Relaxed structures from a DFT study of interstitial Li at the Si core of the Frank partial of vacancy type in SiC (P63mc)

They can include metastable forms and reference structures, such as a clean host or a free molecule. Learned potentials proposed many of the starting structures, and made any amorphous part.

The defect in the dipole's cell (C360LiSi360, charge +3), relaxed in r2SCAN:
721
Lattice="15.9459 -19.0004 0.0069 16.0182 19.0004 0.1043 0 0 12.3107" pbc="T T T"
C 15.934 -9.076 0.031
Si 19.469 -8.435 0.048
C 14.191 -6.492 0.05
C 21.251 -8.99 0.052
C 19.478 -6.542 0.071
Si 15.974 -5.933 0.067
Si 21.225 -5.863 0.07
C 16.024 -4.061 0.102
C 21.254 -3.987 0.097
C 10.706 -3.71 0.066
Si 17.78 -3.441 0.107
Si 12.543 -3.337 0.102
C 17.861 -1.567 0.143
Si 21.267 -0.927 0.108
C 8.99 2.868 0.118
C 19.484 3.42 0.146
Si 21.241 3.979 0.132
Si 16.025 4.059 0.148
C 10.689 5.61 0.115
Si 7.12 5.747 0.066
C 21.278 5.835 0.105
C 16.01 5.932 0.12
Si 12.457 6.376 0.117
Si 17.768 6.572 0.112
C 7.127 7.66 0.064
C 12.466 8.26 0.095
C 17.769 8.463 0.089
Si 10.659 8.679 0.085
Si 15.992 9.078 0.089
C 10.659 10.574 0.065
C 12.687 -1.511 0.183
Si 10.976 -0.869 0.233
Si 16.116 -0.935 0.156
C 16.117 0.93 0.186
C 21.19 0.897 0.23
Si 14.379 1.552 0.204
Si 19.474 1.555 0.189
C 14.291 3.412 0.159
Si 10.733 3.748 0.152
C 11.042 0.92 0.291
Si 9.222 1.026 0.397
Si 6.364 0.23 1.222
C 4.5 -0.357 1.345
C 7.998 -3.32 1.406
C 2.634 -2.902 1.445
Si 4.466 -2.306 1.418
Si 0.816 0.33 1.426
C 25.342 0.376 1.433
C 16.795 -16.75 1.47
C 18.624 -14.198 1.52
C 13.238 -14.043 1.502
Si 15.042 -13.486 1.514
Si 20.413 -13.516 1.548
C 15.042 -11.572 1.543
C 9.729 -11.113 1.519
Si 13.286 -10.826 1.536
C 7.944 -8.394 1.501
Si 11.512 -8.15 1.539
C 6.165 -5.678 1.476
Si 7.97 -5.226 1.462
C 30.909 -0.303 1.541
Si 27.284 0.554 1.466
C 6.354 2.287 1.479
Si 2.68 2.881 1.469
C 20.403 -11.584 1.574
Si 18.609 -10.995 1.562
C 18.597 -9.093 1.581
C 13.263 -8.937 1.555
C 23.921 -8.74 1.601
Si 16.826 -8.458 1.576
Si 22.113 -8.306 1.595
C 16.84 -6.569 1.603
C 22.114 -6.423 1.61
C 11.516 -6.27 1.556
Si 18.6 -5.94 1.613
Si 13.334 -5.834 1.591
Si 23.851 -5.722 1.599
C 18.639 -4.065 1.641
C 13.393 -3.985 1.636
C 23.854 -3.85 1.602
Si 15.173 -3.42 1.647
Si 20.377 -3.409 1.641
Si 25.552 -3.221 1.568
Si 9.816 -3.011 1.608
C 29.127 -2.929 1.562
Si 23.723 -0.587 1.573
C 27.383 2.512 1.564
Si 29.218 3.034 1.576
Si 8.041 3.309 1.631
Si 23.874 3.781 1.566
C 8.032 5.224 1.617
C 23.932 5.62 1.593
Si 25.753 5.996 1.598
Si 9.777 6.098 1.645
Si 20.413 6.503 1.64
C 9.795 7.989 1.627
Si 7.979 8.371 1.605
C 15.122 8.427 1.632
C 20.419 8.383 1.62
Si 23.994 8.72 1.609
Si 13.329 8.94 1.63
Si 18.656 9.076 1.623
C 13.318 10.85 1.608
C 18.643 10.974 1.606
Si 11.512 11.286 1.602
Si 22.203 11.413 1.602
Si 16.863 11.632 1.603
C 11.49 13.233 1.592
C 16.844 13.556 1.583
Si 13.237 14.087 1.581
Si 18.647 14.173 1.576
Si 15.006 16.759 1.554
C 15.27 -1.555 1.694
C 20.472 -1.545 1.68
Si 13.541 -0.915 1.721
Si 18.701 -0.938 1.689
C 18.683 0.926 1.74
Si 16.94 1.564 1.727
C 11.678 3.325 1.703
C 22.106 3.302 1.669
C 16.892 3.439 1.691
Si 13.407 3.992 1.694
Si 18.633 4.058 1.683
C 13.371 5.846 1.661
C 18.641 5.929 1.654
Si 15.124 6.538 1.655
C 9.948 -1.179 1.8
C 13.564 0.927 1.753
Si 11.824 1.509 1.805
Si 22.069 1.453 1.771
C 8.764 -0.068 2.046
C 7.284 -0.56 2.612
Si 7.183 -2.511 2.901
Si 3.582 0.308 2.917
C 14.055 -16.691 3.009
Si 15.897 -16.092 3.016
C 15.92 -14.172 3.048
Si 12.39 -13.302 3.046
Si 8.846 -7.852 3.04
C 8.831 -5.954 3.018
Si 5.316 -4.949 3.007
C 5.348 -3.005 2.968
Li 26.05 -1.03 3.037
C 1.73 -0.323 2.956
Si 24.691 1.277 2.953
C 3.595 2.239 3
Si 5.413 2.909 3.027
Si 17.723 -13.553 3.063
C 17.719 -11.635 3.093
C 12.379 -11.395 3.071
Si 15.944 -10.969 3.087
Si 21.264 -10.884 3.121
Si 10.636 -10.572 3.06
C 15.934 -9.075 3.108
C 21.252 -8.989 3.129
C 10.598 -8.685 3.07
Si 14.175 -8.369 3.1
Si 19.469 -8.435 3.126
Si 24.789 -8.051 3.143
C 14.192 -6.492 3.127
C 19.479 -6.543 3.148
C 24.783 -6.16 3.139
Si 15.974 -5.933 3.145
Si 10.658 -5.573 3.094
Si 26.503 -5.329 3.14
C 10.706 -3.71 3.144
Si 22.982 -3.306 3.149
C 26.47 -3.209 3.125
Si 28.252 -2.333 3.106
C 23.134 -1.417 3.145
C 28.088 -0.265 3.063
Si 30.015 0.368 3.084
C 24.681 3.069 3.102
Si 26.58 3.323 3.117
C 5.388 4.875 3.079
C 26.596 5.228 3.138
Si 7.12 5.748 3.144
Si 23.074 6.322 3.14
C 7.127 7.66 3.142
C 23.078 8.192 3.146
C 10.658 10.575 3.143
C 21.305 10.841 3.143
C 15.975 10.984 3.146
Si 14.18 11.551 3.143
Si 19.541 11.585 3.141
C 14.15 13.499 3.123
C 19.53 13.505 3.12
Si 15.942 14.187 3.119
C 15.913 16.119 3.099
Si 17.745 16.752 3.086
Si 21.226 -5.866 3.155
C 16.024 -4.061 3.18
C 21.257 -3.991 3.169
Si 17.781 -3.441 3.186
Si 12.543 -3.337 3.179
C 17.862 -1.567 3.225
Si 16.117 -0.936 3.235
Si 21.298 -0.924 3.246
C 8.99 2.868 3.196
C 14.292 3.412 3.237
C 19.495 3.417 3.223
Si 10.733 3.748 3.23
Si 21.25 3.971 3.214
Si 16.027 4.059 3.227
C 10.689 5.61 3.192
C 21.282 5.829 3.174
C 16.01 5.932 3.198
Si 12.457 6.376 3.195
Si 17.768 6.572 3.189
C 12.466 8.261 3.173
C 17.769 8.463 3.166
Si 10.658 8.678 3.164
Si 21.322 8.953 3.154
Si 15.992 9.078 3.167
C 12.687 -1.512 3.261
Si 10.976 -0.869 3.31
C 16.119 0.929 3.266
C 21.289 0.907 3.346
Si 14.381 1.552 3.282
Si 19.526 1.554 3.284
C 11.041 0.92 3.369
Si 9.221 1.026 3.474
Si 6.363 0.23 4.3
C 4.499 -0.357 4.423
C 16.795 -16.751 4.549
Si 7.97 -5.226 4.54
C 7.998 -3.32 4.484
C 2.633 -2.902 4.523
Si 4.466 -2.306 4.496
Si 0.816 0.329 4.506
C 25.335 0.419 4.486
Si 2.68 2.881 4.548
C 18.624 -14.198 4.598
C 13.24 -14.04 4.58
Si 15.043 -13.484 4.592
Si 20.413 -13.516 4.625
C 15.043 -11.571 4.62
C 9.731 -11.108 4.596
Si 18.609 -10.996 4.639
Si 13.286 -10.825 4.614
C 13.263 -8.936 4.631
C 7.944 -8.393 4.578
Si 11.512 -8.15 4.616
C 11.516 -6.27 4.633
C 6.165 -5.678 4.554
C 30.912 -0.304 4.624
Si 27.284 0.565 4.629
C 6.354 2.288 4.557
Si 15.002 16.758 4.64
C 20.403 -11.584 4.651
C 18.597 -9.095 4.658
C 23.922 -8.74 4.68
Si 16.826 -8.459 4.654
Si 22.112 -8.308 4.675
C 16.84 -6.569 4.68
C 22.113 -6.433 4.689
Si 18.601 -5.941 4.691
Si 13.334 -5.834 4.668
Si 23.85 -5.715 4.691
C 18.641 -4.066 4.717
C 13.393 -3.985 4.714
C 23.835 -3.882 4.682
Si 15.173 -3.42 4.725
Si 20.381 -3.412 4.722
Si 9.815 -3.011 4.686
Si 25.468 -2.981 4.717
C 29.125 -2.933 4.654
Si 24.166 -1.093 4.689
C 27.386 2.522 4.653
Si 29.219 3.037 4.661
Si 8.041 3.31 4.709
Si 23.868 3.803 4.68
C 8.032 5.224 4.695
C 23.936 5.636 4.669
C 13.371 5.846 4.738
C 18.643 5.928 4.73
Si 25.755 6.002 4.687
Si 9.777 6.098 4.723
Si 15.124 6.538 4.733
Si 20.416 6.501 4.715
C 9.796 7.988 4.705
Si 7.98 8.373 4.684
C 15.122 8.427 4.71
C 20.421 8.382 4.695
Si 23.994 8.721 4.686
Si 13.329 8.942 4.708
Si 18.657 9.075 4.7
C 13.316 10.852 4.685
C 18.643 10.974 4.683
Si 11.51 11.293 4.681
Si 22.203 11.413 4.679
Si 16.862 11.632 4.682
C 11.492 13.243 4.665
C 16.843 13.556 4.662
Si 13.235 14.087 4.661
Si 18.646 14.173 4.654
C 15.27 -1.555 4.771
C 20.47 -1.55 4.771
Si 13.541 -0.915 4.798
Si 18.705 -0.939 4.77
C 13.564 0.927 4.83
C 18.698 0.925 4.815
Si 16.951 1.564 4.801
C 11.679 3.325 4.781
C 22.095 3.345 4.762
C 16.896 3.438 4.767
Si 13.407 3.992 4.771
Si 18.638 4.057 4.761
C 9.947 -1.179 4.878
Si 11.824 1.509 4.883
Si 22.169 1.507 4.933
C 8.763 -0.068 5.123
C 7.283 -0.56 5.69
C 5.348 -3.005 6.046
Si 7.183 -2.512 5.978
C 1.73 -0.324 6.035
Si 3.581 0.307 5.995
Si 24.501 1.269 5.954
C 14.056 -16.69 6.089
Si 15.894 -16.092 6.095
C 15.92 -14.171 6.126
Si 17.722 -13.553 6.14
Si 12.39 -13.296 6.126
C 12.384 -11.389 6.149
Si 10.639 -10.57 6.139
C 10.599 -8.683 6.148
Si 8.846 -7.851 6.118
C 8.83 -5.954 6.096
Si 5.316 -4.949 6.085
C 28.098 -0.266 6.148
C 3.595 2.239 6.078
Si 5.413 2.909 6.104
C 17.719 -11.636 6.171
Si 15.944 -10.969 6.165
Si 21.264 -10.885 6.199
C 15.934 -9.075 6.186
C 21.251 -8.993 6.207
Si 14.175 -8.369 6.178
Si 19.469 -8.437 6.204
Si 24.796 -8.041 6.221
C 14.191 -6.492 6.204
C 19.476 -6.547 6.226
C 24.797 -6.16 6.219
Si 15.974 -5.933 6.222
Si 21.224 -5.873 6.233
Si 10.658 -5.573 6.172
Si 26.516 -5.267 6.224
C 10.706 -3.71 6.221
Si 22.972 -3.326 6.233
C 26.495 -3.325 6.214
Si 28.176 -2.328 6.19
C 23.135 -1.423 6.225
Si 30.001 0.364 6.168
C 24.706 3.082 6.179
Si 26.557 3.333 6.206
C 5.388 4.875 6.157
C 26.606 5.241 6.216
Si 7.12 5.748 6.221
Si 23.074 6.33 6.221
C 7.128 7.66 6.22
C 23.079 8.198 6.224
C 17.77 8.463 6.243
Si 10.66 8.681 6.241
Si 21.322 8.954 6.232
Si 15.993 9.078 6.245
C 10.662 10.574 6.22
C 21.304 10.842 6.22
C 15.975 10.983 6.224
Si 14.179 11.552 6.222
Si 19.541 11.585 6.218
C 14.148 13.498 6.203
C 19.53 13.505 6.197
Si 15.938 14.187 6.198
C 15.911 16.118 6.179
Si 17.743 16.752 6.165
C 16.024 -4.062 6.257
C 21.245 -4.002 6.251
Si 17.781 -3.442 6.263
Si 12.543 -3.337 6.257
C 17.861 -1.568 6.301
C 12.685 -1.512 6.338
Si 16.117 -0.936 6.311
Si 21.331 -0.915 6.312
C 16.123 0.929 6.339
C 8.99 2.868 6.273
C 14.293 3.412 6.314
C 19.492 3.419 6.304
Si 10.733 3.748 6.307
Si 21.244 3.989 6.298
Si 16.028 4.059 6.303
C 10.689 5.61 6.27
C 21.279 5.843 6.257
C 16.011 5.932 6.274
Si 12.457 6.377 6.272
Si 17.77 6.572 6.266
C 12.467 8.259 6.251
Si 10.975 -0.869 6.387
C 11.04 0.92 6.446
C 21.28 0.913 6.435
Si 14.383 1.552 6.357
Si 19.532 1.553 6.364
Si 9.221 1.026 6.552
Si 6.363 0.23 7.378
C 4.499 -0.357 7.501
C 25.273 0.449 7.525
C 16.794 -16.752 7.627
C 6.164 -5.678 7.631
Si 7.97 -5.226 7.617
C 7.998 -3.32 7.562
C 2.633 -2.902 7.601
Si 4.465 -2.306 7.574
Si 0.811 0.328 7.585
C 6.354 2.287 7.635
Si 2.678 2.881 7.625
C 18.623 -14.198 7.676
C 13.238 -14.04 7.657
Si 15.04 -13.486 7.669
Si 20.412 -13.517 7.703
C 15.043 -11.571 7.698
C 20.403 -11.585 7.729
C 9.732 -11.104 7.674
Si 18.609 -10.997 7.717
Si 13.288 -10.823 7.692
C 18.597 -9.096 7.736
C 13.264 -8.934 7.71
Si 16.826 -8.459 7.732
C 7.944 -8.392 7.657
Si 11.512 -8.149 7.694
C 11.516 -6.269 7.711
Si 13.334 -5.834 7.746
C 29.114 -2.929 7.728
Si 24.223 -1.104 7.724
C 30.91 -0.305 7.702
Si 27.207 0.537 7.658
C 27.375 2.517 7.725
Si 29.203 3.031 7.736
Si 23.877 3.803 7.742
C 23.937 5.64 7.746
C 11.497 13.222 7.747
C 16.843 13.556 7.74
Si 13.224 14.09 7.74
Si 18.645 14.173 7.732
Si 14.988 16.757 7.715
C 23.924 -8.74 7.758
Si 22.114 -8.308 7.752
C 16.839 -6.57 7.758
C 22.115 -6.436 7.766
Si 18.6 -5.942 7.768
Si 23.857 -5.714 7.761
C 18.638 -4.067 7.795
C 13.392 -3.986 7.791
C 23.841 -3.889 7.762
Si 15.172 -3.421 7.801
Si 20.379 -3.411 7.797
Si 9.816 -3.012 7.763
Si 25.492 -2.973 7.758
C 15.267 -1.556 7.846
C 20.475 -1.549 7.834
Si 18.71 -0.939 7.842
Si 8.041 3.31 7.787
C 16.894 3.439 7.845
C 22.095 3.354 7.839
Si 13.407 3.992 7.848
Si 18.635 4.058 7.839
C 8.032 5.223 7.773
C 13.372 5.845 7.815
C 18.642 5.93 7.809
Si 25.758 6.005 7.761
Si 9.778 6.099 7.8
Si 15.124 6.538 7.81
Si 20.414 6.508 7.795
C 9.797 7.988 7.783
Si 7.982 8.374 7.761
C 15.124 8.426 7.787
C 20.419 8.387 7.775
Si 23.996 8.723 7.765
Si 13.331 8.941 7.785
Si 18.656 9.077 7.778
C 13.32 10.847 7.764
C 18.643 10.975 7.761
Si 11.514 11.298 7.758
Si 22.202 11.413 7.757
Si 16.862 11.632 7.759
Si 13.539 -0.915 7.874
C 13.562 0.927 7.904
C 18.691 0.925 7.89
Si 16.947 1.564 7.877
C 11.678 3.325 7.858
C 9.947 -1.179 7.956
Si 11.823 1.509 7.959
Si 22.16 1.514 8.02
C 8.763 -0.068 8.201
C 7.284 -0.56 8.768
Si 24.478 1.279 8.995
C 5.348 -3.005 9.123
Si 7.183 -2.511 9.056
C 1.73 -0.324 9.111
Si 3.581 0.307 9.073
C 14.051 -16.692 9.164
Si 15.89 -16.094 9.171
C 15.919 -14.172 9.203
Si 17.721 -13.554 9.218
Si 12.389 -13.296 9.201
C 17.719 -11.636 9.249
C 12.385 -11.388 9.226
Si 15.944 -10.97 9.243
Si 10.639 -10.57 9.216
C 10.599 -8.683 9.227
Si 8.846 -7.851 9.196
C 8.831 -5.954 9.174
Si 10.658 -5.573 9.25
Si 5.316 -4.949 9.163
C 28.068 -0.269 9.208
Si 29.984 0.362 9.235
C 3.595 2.239 9.155
Si 5.413 2.909 9.182
C 5.388 4.875 9.235
Si 17.741 16.752 9.241
Si 21.264 -10.885 9.277
C 15.934 -9.076 9.264
C 21.251 -8.993 9.285
Si 14.175 -8.368 9.256
Si 19.469 -8.437 9.281
Si 24.795 -8.04 9.298
C 14.191 -6.492 9.282
C 19.476 -6.547 9.304
C 24.796 -6.158 9.301
Si 15.973 -5.933 9.3
Si 21.225 -5.871 9.305
Si 26.517 -5.265 9.288
C 16.023 -4.062 9.335
C 21.246 -4.002 9.326
C 10.706 -3.71 9.299
Si 17.779 -3.443 9.339
Si 12.543 -3.337 9.334
Si 22.974 -3.316 9.295
C 26.492 -3.33 9.289
Si 28.167 -2.325 9.26
C 23.14 -1.417 9.28
C 24.704 3.087 9.256
Si 26.553 3.329 9.271
C 26.606 5.242 9.293
C 10.69 5.61 9.347
Si 7.12 5.748 9.299
C 21.278 5.845 9.337
Si 23.075 6.326 9.298
Si 12.457 6.376 9.35
Si 17.768 6.573 9.344
C 7.128 7.659 9.297
C 23.079 8.196 9.303
C 12.467 8.259 9.328
C 17.769 8.464 9.322
Si 10.66 8.681 9.319
Si 21.323 8.954 9.311
Si 15.993 9.079 9.322
C 10.661 10.573 9.299
C 21.305 10.842 9.299
C 15.975 10.984 9.302
Si 14.179 11.553 9.298
Si 19.541 11.585 9.296
C 14.148 13.499 9.281
C 19.53 13.505 9.275
Si 15.937 14.188 9.275
C 15.909 16.118 9.254
C 17.854 -1.569 9.371
C 12.687 -1.512 9.416
Si 16.113 -0.936 9.385
Si 21.335 -0.919 9.371
C 16.112 0.929 9.412
Si 14.377 1.552 9.433
Si 19.517 1.553 9.438
C 8.99 2.868 9.351
C 14.29 3.412 9.391
C 19.491 3.42 9.382
Si 10.733 3.748 9.385
Si 21.243 3.99 9.369
Si 16.025 4.06 9.379
C 16.01 5.932 9.352
Si 10.976 -0.869 9.465
C 11.041 0.92 9.524
C 21.261 0.909 9.511
Si 9.222 1.026 9.63
Si 6.363 0.23 10.455
C 7.998 -3.32 10.639
C 4.5 -0.357 10.578
C 25.262 0.456 10.599
C 16.794 -16.751 10.703
C 13.238 -14.041 10.735
Si 15.04 -13.486 10.746
C 7.944 -8.393 10.735
C 6.165 -5.678 10.709
Si 7.97 -5.225 10.695
C 2.634 -2.902 10.677
Si 4.466 -2.306 10.651
Si 0.812 0.328 10.658
Si 27.204 0.542 10.714
C 6.354 2.287 10.712
Si 2.678 2.881 10.702
C 18.623 -14.198 10.753
Si 20.412 -13.517 10.781
C 15.043 -11.572 10.776
C 20.403 -11.584 10.807
C 9.731 -11.107 10.752
Si 18.609 -10.996 10.795
Si 13.288 -10.823 10.769
C 18.597 -9.095 10.814
C 13.264 -8.935 10.788
C 23.922 -8.741 10.834
Si 16.826 -8.459 10.81
Si 22.113 -8.306 10.828
Si 11.512 -8.15 10.772
C 16.839 -6.57 10.836
C 22.113 -6.431 10.844
C 11.516 -6.269 10.789
Si 18.599 -5.942 10.845
Si 13.334 -5.834 10.824
Si 23.85 -5.707 10.832
C 23.835 -3.874 10.844
Si 9.816 -3.011 10.841
Si 25.478 -2.964 10.805
C 29.114 -2.924 10.804
Si 24.214 -1.089 10.776
C 30.91 -0.304 10.772
C 27.375 2.516 10.799
Si 29.204 3.031 10.808
Si 23.88 3.792 10.812
C 23.937 5.631 10.828
Si 25.758 6.001 10.835
Si 7.981 8.373 10.838
Si 23.995 8.721 10.843
C 13.318 10.849 10.841
C 18.643 10.974 10.839
Si 11.513 11.292 10.834
Si 22.203 11.413 10.835
Si 16.862 11.632 10.836
C 11.497 13.231 10.824
C 16.843 13.556 10.817
Si 13.23 14.095 10.816
Si 18.646 14.173 10.809
Si 14.991 16.759 10.788
C 18.637 -4.069 10.873
C 13.393 -3.985 10.869
Si 15.172 -3.42 10.88
Si 20.377 -3.416 10.867
C 15.27 -1.555 10.925
C 20.454 -1.558 10.887
Si 18.693 -0.94 10.909
Si 16.931 1.564 10.949
Si 8.041 3.309 10.864
C 11.678 3.325 10.936
C 22.095 3.347 10.913
C 16.889 3.44 10.922
Si 13.407 3.992 10.926
Si 18.631 4.06 10.913
C 8.032 5.223 10.85
C 13.371 5.845 10.893
C 18.64 5.931 10.886
Si 9.777 6.098 10.878
Si 15.124 6.538 10.888
Si 20.413 6.505 10.873
C 9.796 7.988 10.86
C 15.123 8.426 10.865
C 20.419 8.385 10.854
Si 13.33 8.941 10.862
Si 18.656 9.076 10.857
C 9.948 -1.179 11.033
Si 13.541 -0.915 10.953
C 13.564 0.928 10.984
C 18.664 0.923 10.956
Si 11.824 1.509 11.038
Si 22.119 1.512 11.082
C 8.764 -0.068 11.279
C 7.284 -0.56 11.845
Si 7.184 -2.511 12.134
Si 3.581 0.308 12.15
Si 24.471 1.271 12.062
C 14.055 -16.689 12.239
Si 15.894 -16.091 12.247
Si 5.316 -4.949 12.24
C 5.349 -3.005 12.201
C 1.729 -0.323 12.188
C 3.595 2.239 12.232
C 15.92 -14.171 12.281
Si 17.722 -13.553 12.295
Si 12.389 -13.298 12.276
C 17.719 -11.635 12.327
C 12.383 -11.391 12.304
Si 15.944 -10.97 12.32
Si 10.638 -10.573 12.294
C 10.598 -8.685 12.305
Si 14.175 -8.369 12.334
Si 8.846 -7.852 12.273
C 8.831 -5.954 12.252
Si 10.658 -5.573 12.328
Si 28.196 -2.302 12.333
C 23.111 -1.391 12.346
C 28.092 -0.262 12.271
Si 30.004 0.369 12.304
Si 5.413 2.909 12.259
C 24.713 3.066 12.344
Si 26.56 3.325 12.34
C 5.388 4.875 12.313
C 15.913 16.119 12.329
Si 17.744 16.752 12.317
Si 21.264 -10.884 12.355
Si 24.791 -8.05 12.372
C 24.788 -6.162 12.374
Si 26.511 -5.318 12.358
Si 22.978 -3.291 12.373
C 26.483 -3.267 12.353
C 26.605 5.235 12.37
Si 23.074 6.322 12.374
C 23.078 8.192 12.38
Si 21.322 8.953 12.388
C 21.305 10.841 12.376
C 15.975 10.983 12.379
Si 14.18 11.551 12.374
Si 19.541 11.585 12.374
C 14.149 13.498 12.357
C 19.53 13.505 12.353
Si 15.941 14.188 12.352
